Calculated properties

At the mBEEF level, a slab cut parallel to the (010) plane of Sc6Au5Ag (about 7 Å thick ({110} on the underlying cubic axes), with Pd for the outermost Au) (remark: doubtful) shows an average DOS within approximately ±0.2 eV of the Fermi level of 0.584 states/eV per atom.

At the LDA level, a neutral Al interstitial in Al6As5Sb (C222) (24-atom cell, from the pure elements) (remark: doubtful: it includes the strain energy of another functional's geometry) shows a defect formation energy of 2.72 eV.

At the HSE06 level, a hafnium dopant on a titanium site in rhombohedral Ti2VMo2 (R-3m) (1 in 14) shows an average DOS within approximately ±0.4 eV of the Fermi level of 0.856 states/eV per atom.

According to HSE06, a slab cut parallel to the (10-10) plane of MgSc2SnO6 (about 9 Å thick (on the ordered crystal's own axes)) has a calculated minimum direct band gap of 2.673 eV.

According to B3LYP, Ti3Si5C8 (Pm) has a calculated largest energy gap near the Fermi level of 2.359 eV and a calculated HOMO-LUMO gap of 2.359 eV.

As measured, SrO (Fm-3m) has an electron affinity of 1 eV. At the HSE06 level, hexagonal SrO(10-11) surface (P63/mmc) (14.9 Å film) shows an electron affinity of 2.24 eV.

According to optB86b-vdW, orthorhombic Sr2Rh4BiSb3 (C222) has an average DOS within approximately ±0.4 eV of the Fermi level of 0.664 states/eV per atom.

According to vdW-DF2, a gallium dopant on an aluminum site in hexagonal In2AlN3 (P63mc) (1 in 8) has a substitution energy E_sub of 2.12 eV.